Calculated properties

| Compound | System | Functional | Remark | Result |
|---|---|---|---|---|
| clean Rh(111) | reaction [C6H5N]H* + Ru(EtCp)2 → [C6H5N]Ru(EtCp)* + EtCpH (Ru(EtCp)2 = bis(ethylcyclopentadienyl)ruthenium) at a full inhibitor layer of aniline (bound by aniline → C6H6N* + ½ H2; 3.0 per nm²), 0.99 nm² cell | r²SCAN+rVV10 | r2SCAN+rVV10's magnetism here may be an artefact | Bader atomic charge of the N atom taking part in the reaction, at the transition state -1.25 e; Bader atomic charge of the H atom taking part in the reaction, at the transition state 0.24 e; Bader atomic charge of the Ru atom taking part in the reaction, at the transition state 0.84 e; Bader atomic charge of the C atom taking part in the reaction, at the transition state -0.11 e |
| amorphous Si3N4 with 4.3 NH2 and 4.3 NH per nm² | reaction N-H* + Ru(EtCp)2 → N-Ru(EtCp)* + EtCpH (Ru(EtCp)2 = bis(ethylcyclopentadienyl)ruthenium) at a full inhibitor layer of phenol (bound by phenol → C6H5O* + H*; 1.7 per nm²), less one molecule per cell,, 1.16 nm² cell | r²SCAN+rVV10 | an unconfirmed saddle; one patch of a glass that a learned potential made; the slab has a lower form | Bader atomic charge of the N atom taking part in the reaction, at the transition state -1.58 e; Bader atomic charge of the H atom taking part in the reaction, at the transition state 0.29 e; Bader atomic charge of the Ru atom taking part in the reaction, at the transition state 0.79 e; Bader atomic charge of the C atom taking part in the reaction, at the transition state -0.14 e |
| clean Ru(0001) | reaction [C6H5N]H* + NiCp2 → [C6H5N]Ni(C5H5)* + CpH (NiCp2 = bis(cyclopentadienyl)nickel) at a full inhibitor layer of aniline (bound by aniline → C6H6N* + ½ H2; 1.9 per nm²), less one molecule per cell,, 1.57 nm² cell | r²SCAN+rVV10 | a spectator ligand has slipped on or left its metal | Bader atomic charge of the N atom taking part in the reaction, at the transition state -1.11 e; Bader atomic charge of the H atom taking part in the reaction, at the transition state 0.30 e; Bader atomic charge of the Ni atom taking part in the reaction, at the transition state 0.58 e; Bader atomic charge of the C atom taking part in the reaction, at the transition state -0.14 e |
| amorphous HfO2 surface with an OH density of 6.7 nm⁻² | reaction [C6H6N]* + HfCp(OMe)3 → OMe* + [C6H6N]Hf(C5H5)(OMe)2 (HfCp(OMe)3 = (cyclopentadienyl)trimethoxohafnium) at a full inhibitor layer of aniline (bound by aniline + OH* → C6H6N* + H2O; 4.2 per nm²), 1.19 nm² cell | r²SCAN+rVV10 | one patch of a glass that a learned potential made | Bader atomic charge of the N atom taking part in the reaction, at the transition state -1.31 e; Bader atomic charge of the O atom taking part in the reaction, at the transition state -1.23 e |